Calculated properties

Calculations on Ca substituting for Hf complexed with a H interstitial in m-HfO2 (μ_tot(q = 0) = 1 μB, μ_tot(q = -1) = 0 μB) with HISS (remark: one charge is never the lowest (negative U); the host also self-traps holes; such values missed their lab check) yield a vertical optical ionization energy, hole to the valence band, initial charge state 0 of 2.78 eV.

With r²SCAN on r²SCAN+rVV10 geometries, we obtain for a C atom (in C4H11GaN2; bonded to 2 H and N) of the adsorbed product of the step O-Ga(NMe2)2* + H → O-Ga(NMe2)(NMeCH2)* + H2 (earlier: Ga(NMe2)3 monomer binds at O-H and loses NMe2 as HNMe2) on α-cristobalite SiO2(101) with 4.9 single silanols per nm² (coverage 0.61 per nm²) (remark: the product may have lower forms) a ground-state q_Bader(C) of 0.36 e, an atoms-in-molecules (AIM) charge on C with the core vacancy present and its charge counted of -0.68 e, a ground-state spin moment on the carbon atom of 0.30 μB, a spin magnetic moment localised on the carbon site with the core-level vacancy present of 0.21 μB and a Bader electrons gained by the adsorbate upon core-hole creation (overestimates the charge transfer) of 0.17.

Calculations on the post-reactive complex for RuF5 + Si2Cl6 → Ru(SiCl3)F4 + SiCl3F (silylation, gas phase) (total spin 3/2) with ωB97X-D3(BJ) yield an entropy minus the summed entropies of the isolated reactants, all at 1 bar and 298 K of -148.7 J/(mol K), a Hirshfeld charge of the first reactant fragment of -0.39 e and a total spin population on the atoms of the first reactant of 3.05.

With r²SCAN ΔSCF, we obtain for Ge substituting for Al complexed with Y substituting for Al in alpha-Al2O3 [R-3c] (charge +1, atom: Ge with 6 O at 1.87 to 1.94 Å, part of the defect) (remark: such values missed their lab check) a Ge 2p core-level shift with respect to Ge_Al in the +1 charge state of -0.19 eV, an initial-state component of the Ge 2p XPS chemical shift, referenced to germanium substituting for aluminum in the +1 charge state of -0.17 eV and a final-state contribution to the Ge 2p core-level shift relative to Ge on the Al site in charge state +1 of -0.02 eV.